First-principles data

Q: What does PET-OMAD-S+D3(BJ) (machine-learned potential) give for S1 Se1 Zr1 in P2_1/m, monoclinic ((100) in-plane biaxial strain of -0.75%)?
A: The energy relative to the unstrained cell is 1.108 meV/atom and the mean in-plane stress, positive in tension is -1.077 GPa.

Task: estimate the DFT-r2SCAN result for Lu3 Mg1 N1 in Pm-3m, cubic.
Answer: density 8.809 g/cm³, mean distance to the nearest neighbour 2.564 Å, lattice constant a 4.735 Å and mean distance from the Lu site to its 2 nearest neighbours 2.368 Å

Q: What does DFT-PBEsol give for N3 Nb1 V1 Zr1 in P-3m1, trigonal?
A: The density of states within about 0.4 eV of the Fermi level is 0.373 states/eV per atom, the shear modulus (Hill average) is 165.6 GPa, the Young's modulus (Hill average) is 420.8 GPa, the elastic constant C11 is 544.4 GPa, the elastic constant C12 is 188.1 GPa and the elastic constant C13 is 164.6 GPa.

Q: What does DFT-PBEsol give for NbTi3Sb2P2 in P3m1 (+1.5% uniaxial strain along [0001])?
A: The density of states within about 0.2 eV of the Fermi level is 0.427 states/eV per atom, the energy relative to the unstrained cell is 1.660 meV/atom and the uniaxial stress, positive in tension is 1.947 GPa.

Task: estimate the SevenNet-l3i5 (machine-learned potential) result for Ca2ZnNi2 in Immm (+1.6% biaxial strain in the (100) plane).
Answer: energy relative to the unstrained cell 2.389 meV/atom and mean in-plane stress, positive in tension 1.188 GPa

Task: estimate the DFT-HSE06 result for Bi1 Cs1 Li2 in Pmmn, orthorhombic.
Answer: shear modulus (Hill average) 9.40 GPa, Young's modulus (Hill average) 23.28 GPa, highest zone-centre vibration of the computed cell 377.7 cm⁻¹, Poisson's ratio (Hill average) 0.238, longitudinal speed of sound in a polycrystal 2.493 km/s and transverse speed of sound in a polycrystal 1.461 km/s

Q: What does DFT-HSE06 give for ZnCo3N in Pm-3m?
A: The theoretical band gap is 0.00 eV.

Q: What does r2SCAN+D3(BJ) give for aluminum monoxycarbide (Al2CO) in P-4m2, tetragonal (biaxially strained by +4.5% in the (001) plane, cell otherwise fixed)?
A: The theoretical smallest direct gap is 2.045 eV.